Experiment gives In (I4/mmm) a mean surface energy of 0.63 J/m² (generally measured just below the melting point). With DFT (LDA), we obtain for indium metal(0001) surface [P6<sub>3</sub>/mmc, #194] (13.6 Å film) an E<sub>surf</sub> of 0.50 J/m^2.

With DFT-r2SCAN, we obtain for In<sub>3</sub>AlAs<sub>2</sub>PSb [Amm2, #38] an average nearest-neighbor distance around As (CN = 4) of 2.611 angstrom.

With DFT-PBEsol, we obtain for a (10-10) film of magnesia (about 14 Å thick) an electron affinity (EA) of 2.59 eV.

Calculations on TiV<sub>2</sub>MoO<sub>8</sub> [P-1, #2] with DFT-PBEsol yield a density ρ of 5.077 g cm⁻³, an average nearest-neighbour interatomic distance of 1.935 angstrom, a cell length a of 4.627 angstrom, a unit-cell edge length b of 5.435 angstrom, a c-axis length of 5.435 angstrom and an average nearest-neighbor distance around V (CN = 6) of 1.939 angstrom.

With DFT (LDA), we obtain for TaMo<sub>4</sub>(110) surface [I4/m, #87] (9.9 Å film) an average nearest-neighbour interatomic distance of 2.601 angstrom, a slab thickness between the outermost nuclei of 8.576 angstrom and a shortest nearest-neighbor distance of 2.482 angstrom.

Calculations on ordered In<sub>0.25</sub>Al<sub>0.75</sub>N(11-20) surface [P3m1, #156] (4.8 Å film) with DFT-r2SCAN yield a theoretical minimum direct band gap of 1.437 eV.

Calculations on the Vac<sub>Ga</sub><sup>0</sup> defect in ScInGa<sub>2</sub>O<sub>6</sub> [P-3m1, #164] (30-atom cell) with DFT-PBE yield a theoretical largest gap near E<sub>F</sub> of 2.146 eV and a theoretical energy of the lowest unoccupied state relative to the highest occupied state of 0.000 eV.

Calculations on a sheet of β-CdH<sub>2</sub>O<sub>2</sub> (3 layers) with r²SCAN+rVV10 (remark: doubtful) yield a direction-averaged hole mass m<sub>h</sub> (harmonic mean) of 1.076 m_0.